crystal  symmetry  method  calculated band gap [eV]
orthorhombic LaMgRu  Cmce  r²SCAN  0.0